## ordered W0.5Mo0.5O3 (P4mm, tetragonal), neutral molybdenum vacancy defect, 32-atom cell
GGA-PBEsol results
average outward breathing displacement of the defect's nearest neighbours: -0.144 Å
maximum host-atom displacement Δr_max: 0.867 Å